Simulation summary

| Crystal | Symmetry | Case | Theory | Remark | Net magnetic moment [μB/atom] | experimental value |
|---|---|---|---|---|---|---|
| aluminum vanadium tantalum oxide (AlVTa<sub>2</sub>O<sub>8</sub>) | I-4, #82 | - | HSE06 | - | 0.17 | - |
| YRu<sub>3</sub>Ni<sub>2</sub> intermetallic | P6/mmm, #191 | in the unit cell of YFe<sub>3</sub>Ni<sub>2</sub> | PBEsol | - | 0.00 | - |
| Cu3Au-type InNi<sub>3</sub> | - | under +4.5% shear between [001] and [110] | HSE06 | - | 0.35 | - |
| Cr<sub>2</sub>Sc<sub>2</sub>Ba<sub>3</sub>As<sub>2</sub>O<sub>5</sub> | I4/mmm, #139 | -3% (100) biaxial strain | r²SCAN-L | - | 0.00 | - |
| Ru<sub>4</sub>CoNi<sub>3</sub> intermetallic | Imm2, #44 | pressure: 5 GPa | PBEsol | - | 0.13 | - |
| vanadium iron oxide (V<sub>4</sub>FeO<sub>4</sub>) | I4/m, #87 | - | r²SCAN | - | 0.26 | - |
| magnesium nickel oxide (MgNi<sub>2</sub>O<sub>5</sub>) | Cmcm, #63 | ferromagnetic | GAM | - | 0.40 | - |
| B20 chromium monogermanide | P2<sub>1</sub>3, #198 | -0.75% [111] uniaxial strain | PBEsol | - | 0.36 | - |
| tetragonal SnRuSr$_2$O$_6$ | P4/mmm, tetragonal | - | HSE06 | doubtful: the run may have ended in a false, metastable or unconverged electronic or spin state | 0.01 | - |
| Cu<sub>5</sub>CoPd<sub>3</sub>Pt intermetallic | Pmm2, #25 | - | HSE06 | - | 0.24 | - |
| In<sub>4</sub>Pt<sub>4</sub>Co<sub>4</sub>Zr<sub>3</sub>Hf | P-43m, #215 | - | LAK | - | 0.48 | - |
| Mn3Sn | Fm-3m | -1.5% uniaxial strain along [001] | PBEsol | not the ground state | 1.71 | - |
| HfMn<sub>2</sub>Ni<sub>9</sub> intermetallic | P4/mmm, #123 | -0.75% [100] uniaxial strain | HSE06 | - | 1.04 | - |
| Ba2VO3H | Immm | at 12 GPa | r²SCAN+rVV10 | - | 0.00 | - |
| Mn<sub>5</sub>Co intermetallic | Cmmm, #65 | - | WC | - | 0.00 | - |
| CoGaGe | P4/nmm | - | r²SCAN | - | 0.22 | - |
| iron palladium sulfide (FePdS<sub>2</sub>) | P-6m2, #187 | pressure: 16 GPa | LDA | doubtful | 0.03 | - |
| Cr4Zn2CAs | P-3m1 | - | LDA | - | 0.10 | - |
| scandium vanadium cobalt oxide (ScV<sub>3</sub>CoO<sub>8</sub>) | Cc, #9 | - | PBE+U | - | 0.08 | - |
| L12 FePt3 | Pm-3m | - | r²SCAN | not the ground state | 1.18 | FePt3 (disordered, Fm-3m): saturation moment per atom = 1 μB (disordered by plastic deformation, 24.9 at.% Fe) |
| Fe<sub>4</sub>CoNi<sub>15</sub> intermetallic | P4/mmm, #123 | -2% [110] uniaxial strain | HISS | - | 1.38 | - |
| barium cobalt silicide (BaCo<sub>2</sub>Si) | Pmmn, #59 | - | optPBE-vdW | - | 0.42 | - |
| FeCl<sub>2</sub>F<sub>6</sub> | R-3, #148 | - | MN12-SX | - | 0.22 | - |
| Mn2Se3 | R-3 | - | MGGAC | - | 0.00 | - |